DFT results

| Compound | Space group | Method | Remark | Alloy formation enthalpy from the Fm-3m parent compounds Rb2AgInBr6 and Rb2AgInCl6 [meV per atom] |
|---|---|---|---|---|
| Rb2AgInBr5Cl | I4mm, no. 107 | DFT-PBEsol | doubtful: the cell and its end members may not have kept one structure | 2.177 |